Simulation summary

- VSiC2 in #156, P(Si) (site 2 of 3), 1 in 12: PBEsol DOS within ~0.4 eV of EF 0.374 states/eV per atom
- Sr2Zn3SnGe4 in P-4m2, neutral Sr-on-Zn antisite (4-fold site), 30-atom cell: GAM DOS within ~0.4 eV of EF 0.316 states/eV per atom
- La2VRh3As4 in #21, Sb(As) (site 2 of 3), 1 in 12: PBEsol (remark: doubtful: it relaxed to a cell whose proportions differ from the given one's by over 8%) DOS within ~0.4 eV of EF 0.559 states/eV per atom, spin polarisation of the electronic states near the Fermi level 14.66 %, M_tot per cell 4.953 μ_B, maximum spin magnetic moment on a single atom 1.553 μ_B
- La2Ag3GaAl4 in #115, Al(La)^0, 30-atom cell: LDA DOS within ~0.4 eV of EF 0.466 states/eV per atom
- Mg4AgIn5 in #123: PBEsol DOS within ~0.4 eV of EF 0.375 states/eV per atom
- NaAlSi in P4/nmm: LDA DOS within ~0.4 eV of EF 0.150 states/eV per atom
- TiNbO4 in Pmma: PBEsol DOS within ~0.4 eV of EF 0.518 states/eV per atom, spin polarisation of the electronic states near the Fermi level 22.99 %, maximum spin magnetic moment on a single atom 0.182 μ_B
- Pd13Si2 in #2, As(Si), 1 in 4: r2SCAN DOS within ~0.4 eV of EF 0.779 states/eV per atom
- Ca2YCu4Ge4 in C2/m: WC DOS within ~0.4 eV of EF 0.413 states/eV per atom
- Mg2Y2Ag3Au in I4mm: PBEsol DOS within ~0.4 eV of EF 0.583 states/eV per atom, G_VRH 28.60 GPa, E_Hill 75.94 GPa, maximum zone-centre phonon frequency ω_max of the modelled cell 223.7 cm-1, MgYAu2–MgYAg2 mixing energy (P4/mmm endmembers as reference) -6.434 meV atom⁻¹, νH 0.328
- AgBiSb2Te4 in I4/mmm: OFR2 DOS within ~0.4 eV of EF 0.490 states/eV per atom
- RhPd3Te6 in #146: MS-PBEl DOS within ~0.4 eV of EF 0.527 states/eV per atom